DFT results

compound, space group, system, theory, remark, E_form [eV per atom], measured
ordered Ge0.8Sn0.2, #12, -, DFT (PBEsol), -, 0.03, -
Tl3Cl2Br, #187, -, MACE-MPA-0 (machine-learned potential), -, -1.06, -
K2AgFeF6, #225, -, DFT (PBEsol), -, -2.20, -
ordered SnS0.5Se0.5Te, #156, -, rev-vdW-DF2, -, -0.10, -
GeTi2C2Sn, P3m1, -, LAK, doubtful: it includes the strain energy of another functional's geometry, 0.23, -
ordered Hf0.5Zr0.5SSe, #5, -, DFT (PBEsol), -, -1.07, -
CaWO3, #221, -, MS2, doubtful: it includes the strain energy of another functional's geometry, -2.25, -
Ca2HgH6, #139, -, DFT (r2SCAN), -, -0.22, -
TiNbCN, #160, -, vdW-DF, -, -1.24, -
Sr2ZrSnO6, #25, -, MACE-MPA-0 (machine-learned potential), -, -2.85, -
TaVSe5, #6, -, DFT (PBE), -, -0.44, -
α-Ga2O3, R-3c, -, DFT (PBE), doubtful: it includes the strain energy of another functional's geometry, -1.78, "Ga2O3 (C2/m): formation enthalpy = -1083.5 kJ/mol, or -2.2459 eV/atom (298 K)"
Ti2NbVN4, #12, -, DFT (r2SCAN), -, -1.58, -
InAlBN3, P3m1, -, DFT (PBEsol), -, -0.42, -
ordered LiTa0.5Nb0.5O3, #146, -, RPBE, doubtful: it includes the strain energy of another functional's geometry, -2.51, -
WNbCSi, R3m, -, DFT-LDA, doubtful: it includes the strain energy of another functional's geometry, -0.22, -
HfNiGe, #129, -, RPBE, doubtful: it includes the strain energy of another functional's geometry, -0.65, -
FeRhNi2, #216, -, MACE-MPA-0 (machine-learned potential), -, 0.05, -
Li2PbGeS4, #113, -, DFT (r2SCAN), -, -0.68, -
Hf4CN3, #12, C2/m order with 38% unlike pairs, DFT (r2SCAN), -, -1.84, -
ordered Hg0.25Zn0.75Te, #156, -, DFT (r2SCAN), -, -0.45, -
RuPdNi2Ge4, #6, -, DFT-LDA, -, -0.38, -
ordered AlTe0.375Se0.375S0.25, #6, -, PET-MAD-S 1.6+D3(BJ) (machine-learned potential), -, -0.70, -
Mg3ZnSe4, R-3m, -, DFT (r2SCAN), doubtful: it includes the strain energy of another functional's geometry, -1.22, -
cubic double perovskite strontium chromium rhenium oxide, -, -, rSCAN, doubtful: it includes the strain energy of another functional's geometry, -2.43, -
Cd2ZnF6, #164, -, rSCAN, -, -2.49, -
ordered InP0.5As0.5, #160, -, r2SCAN+D3(BJ), -, -0.36, -
Zn3SeTe2, #119, -, DFT (PBEsol), -, -0.47, -
ZrMoSe4, #187, -, PET-OMAD-S (machine-learned potential), doubtful: it includes the strain energy of another functional's geometry, -0.91, -
Gd3TiSb5, #193, -, PBE+U, -, -0.85, -
GaB5N4P2, Amm2, -, SevenNet-l3i5 (machine-learned potential), doubtful: it includes the strain energy of another functional's geometry, -0.27, -
KBaFe4As4, #12, -, MACE-MPA-0 (machine-learned potential), -, -0.40, -